{"formula": "Cu substituted on the Si site in the B20 CoSi(001)/O-terminated low-quartz SiO2(0001) coincidence interface", "case": "Si replaced by a solute atom 1.3 Å from the interface, coverage one solute per 1.54 nm², 8 and 7 surface cells matched, relative rotation 0°, SiO2 strained 2.9% and 1.8%", "xc": "r2SCAN meta-GGA", "remark": "not checked against measurements; an idealized interface, with no sites tried inside the SiO2; the partner has distorted; r2SCAN probably overstates its magnetism; the host has moments that may be an artifact; the interface was relaxed in a higher electronic state", "solute segregation energy, referenced to a substitutional site in bulk CoSi (negative values favour segregation) [eV]": -0.58}